Simulation summary

Cl at the Σ3 (111)[1-10] symmetric tilt grain boundary of bcc Mo, Mo substitutional site, 1.3 Å off the boundary plane, 1 solute/0.69 nm² by r2SCAN meta-GGA (remark: this method missed its lab check) -> segregation energy relative to a substitutional site in bulk Mo (negative = favorable segregation) -1.58 eV